According to HSE06 with spin–orbit coupling, RbSb2 (C2/m) has an electrical conductivity per relaxation time σ/τ of the undoped material at 600 K of 0.0015 ×10¹⁸ per Ω m s and an electrical conductivity per relaxation time σ/τ of the undoped material at 900 K of 0.044 ×10¹⁸ per Ω m s.

According to r2SCAN with spin–orbit coupling, CrB-type tantalum monoboride (remark: The undoped crystal's own electrons and holes change the coefficient by 10 μV/K or more up to 10²¹ per cm³ at 300 K, up to 10²¹ at 600 K and up to 10²¹ at 900 K, and the second set's often at heavier doping and lower temperature too. Those values, of which some even have their sign reversed, hang on the overlap, and on giving electrons and holes the same relaxation time. r2SCAN can close a real gap. HSE06 gives these bands no gap) has an intrinsic σ/τ along the a axis at 300 K of 320 ×10¹⁸ per Ω m s, an intrinsic σ/τ along the a axis at 600 K of 320 ×10¹⁸ per Ω m s, an intrinsic σ/τ along the a axis at 900 K of 310 ×10¹⁸ per Ω m s, a relaxation-time-normalized electrical conductivity of the undoped crystal parallel to the b axis at 300 K of 480 ×10¹⁸ per Ω m s, a relaxation-time-normalized electrical conductivity of the undoped crystal parallel to the b axis at 600 K of 480 ×10¹⁸ per Ω m s and a relaxation-time-normalized electrical conductivity of the undoped crystal parallel to the b axis at 900 K of 480 ×10¹⁸ per Ω m s.

According to r2SCAN with spin–orbit coupling, HgSSn (Cmcm, #63) (remark: The undoped crystal's own electrons and holes change the coefficient by 10 μV/K or more up to 10²⁰ per cm³ at 300 K, up to 10²⁰ at 600 K and up to 10²⁰ at 900 K, and the second set's often at heavier doping and lower temperature too. Those values, of which some even have their sign reversed, hang on the overlap, and on giving electrons and holes the same relaxation time. r2SCAN can close a real gap. HSE06 gives these bands no gap) has an intrinsic σ/τ along the a axis at 300 K of 28 ×10¹⁸ per Ω m s, an intrinsic σ/τ along the a axis at 600 K of 31 ×10¹⁸ per Ω m s, an intrinsic σ/τ along the a axis at 900 K of 34 ×10¹⁸ per Ω m s, a relaxation-time-normalized electrical conductivity of the undoped crystal parallel to the b axis at 300 K of 24 ×10¹⁸ per Ω m s, a relaxation-time-normalized electrical conductivity of the undoped crystal parallel to the b axis at 600 K of 26 ×10¹⁸ per Ω m s and a relaxation-time-normalized electrical conductivity of the undoped crystal parallel to the b axis at 900 K of 30 ×10¹⁸ per Ω m s.

According to r2SCAN with spin–orbit coupling, TlAlSe2 (I4/mcm) (remark: The undoped crystal's own electrons and holes change the coefficient by 10 μV/K or more up to 10¹⁸ per cm³ at 600 K and up to 10¹⁹ at 900 K, and the second set's often at heavier doping and lower temperature too. Those values hang on the gap, and on giving electrons and holes the same relaxation time. r2SCAN usually makes a gap too narrow. HSE06 gives these bands a gap of 0.79 eV) has an intrinsic σ/τ along the a axis at 600 K of 0.010 ×10¹⁸ per Ω m s, an intrinsic σ/τ along the a axis at 900 K of 0.13 ×10¹⁸ per Ω m s, an undoped electrical conductivity over relaxation time along the c axis at 600 K of 0.013 ×10¹⁸ per Ω m s and an undoped electrical conductivity over relaxation time along the c axis at 900 K of 0.19 ×10¹⁸ per Ω m s.

At the HSE06 with spin–orbit coupling level, CuAu-ordered copper indium sulfide shows an intrinsic σ/τ along the a axis at 600 K of 9.4e-05 ×10¹⁸ per Ω m s, an intrinsic σ/τ along the a axis at 900 K of 0.0068 ×10¹⁸ per Ω m s, an undoped electrical conductivity over relaxation time along the c axis at 600 K of 0.00010 ×10¹⁸ per Ω m s and an undoped electrical conductivity over relaxation time along the c axis at 900 K of 0.0071 ×10¹⁸ per Ω m s.

At the r2SCAN with spin–orbit coupling level, YAg3Se3 (R-3) (remark: The undoped crystal's own electrons and holes change the coefficient by 10 μV/K or more up to 10¹⁸ per cm³ at 900 K, and the second set's often at heavier doping and lower temperature too. Those values hang on the gap, and on giving electrons and holes the same relaxation time. r2SCAN usually makes a gap too narrow. HSE06 gives these bands a gap of 1.49 eV) shows an electrical conductivity per relaxation time σ/τ of the undoped material at 600 K of 0.00018 ×10¹⁸ per Ω m s and an electrical conductivity per relaxation time σ/τ of the undoped material at 900 K of 0.010 ×10¹⁸ per Ω m s.

At the r2SCAN with spin–orbit coupling level, P6S18Zn4 (C2/m, #12) shows an electrical conductivity per relaxation time σ/τ of the undoped material at 900 K of 3e-05 ×10¹⁸ per Ω m s.

At the r2SCAN with spin–orbit coupling level, BaIn (Cmcm, #63) (remark: The undoped crystal's own electrons and holes change the coefficient by 10 μV/K or more up to 10²¹ per cm³ at 300 K, up to 10²¹ at 600 K and up to 10²¹ at 900 K, and the second set's often at heavier doping and lower temperature too. Those values, of which some even have their sign reversed, hang on the overlap, and on giving electrons and holes the same relaxation time. r2SCAN can close a real gap. HSE06 gives these bands no gap) shows an intrinsic σ/τ along the a axis at 300 K of 69 ×10¹⁸ per Ω m s, an intrinsic σ/τ along the a axis at 600 K of 71 ×10¹⁸ per Ω m s, an intrinsic σ/τ along the a axis at 900 K of 76 ×10¹⁸ per Ω m s, a relaxation-time-normalized electrical conductivity of the undoped crystal parallel to the b axis at 300 K of 77 ×10¹⁸ per Ω m s, a relaxation-time-normalized electrical conductivity of the undoped crystal parallel to the b axis at 600 K of 77 ×10¹⁸ per Ω m s and a relaxation-time-normalized electrical conductivity of the undoped crystal parallel to the b axis at 900 K of 77 ×10¹⁸ per Ω m s.

According to r2SCAN with spin–orbit coupling, AlCu2InSe4 (I-4, #82) (remark: The undoped crystal's own electrons and holes change the coefficient by 10 μV/K or more up to 10¹⁸ per cm³ at 600 K and up to 10¹⁹ at 900 K, and the second set's often at heavier doping and lower temperature too. Those values, of which some even have their sign reversed, hang on the gap, and on giving electrons and holes the same relaxation time. r2SCAN usually makes a gap too narrow. HSE06 gives these bands a gap of 1.42 eV) has an intrinsic σ/τ along the a axis at 600 K of 0.010 ×10¹⁸ per Ω m s, an intrinsic σ/τ along the a axis at 900 K of 0.16 ×10¹⁸ per Ω m s, an undoped electrical conductivity over relaxation time along the c axis at 600 K of 0.0091 ×10¹⁸ per Ω m s and an undoped electrical conductivity over relaxation time along the c axis at 900 K of 0.14 ×10¹⁸ per Ω m s.

According to HSE06 with spin–orbit coupling, marcasite-type ruthenium diantimonide has an electrical conductivity per relaxation time σ/τ of the undoped material at 300 K of 0.00011 ×10¹⁸ per Ω m s, an electrical conductivity per relaxation time σ/τ of the undoped material at 600 K of 0.051 ×10¹⁸ per Ω m s and an electrical conductivity per relaxation time σ/τ of the undoped material at 900 K of 0.55 ×10¹⁸ per Ω m s.

According to HSE06 with spin–orbit coupling, Ge2Ir2Sr (I4/mmm, #139) has an intrinsic σ/τ along the a axis at 300 K of 290 ×10¹⁸ per Ω m s, an intrinsic σ/τ along the a axis at 600 K of 290 ×10¹⁸ per Ω m s, an intrinsic σ/τ along the a axis at 900 K of 290 ×10¹⁸ per Ω m s, an undoped electrical conductivity over relaxation time along the c axis at 300 K of 560 ×10¹⁸ per Ω m s, an undoped electrical conductivity over relaxation time along the c axis at 600 K of 560 ×10¹⁸ per Ω m s and an undoped electrical conductivity over relaxation time along the c axis at 900 K of 560 ×10¹⁸ per Ω m s.

At the r2SCAN with spin–orbit coupling level, antimony telluride (C2/m, #12) (remark: The undoped crystal's own electrons and holes change the coefficient by 10 μV/K or more up to 10¹⁹ per cm³ at 600 K and up to 10²⁰ at 900 K, and the second set's often at heavier doping and lower temperature too. Those values, of which some even have their sign reversed, hang on the gap, and on giving electrons and holes the same relaxation time. r2SCAN usually makes a gap too narrow. HSE06 gives these bands a gap of 0.38 eV) shows an electrical conductivity per relaxation time σ/τ of the undoped material at 300 K of 0.019 ×10¹⁸ per Ω m s, an electrical conductivity per relaxation time σ/τ of the undoped material at 600 K of 0.62 ×10¹⁸ per Ω m s and an electrical conductivity per relaxation time σ/τ of the undoped material at 900 K of 2.5 ×10¹⁸ per Ω m s.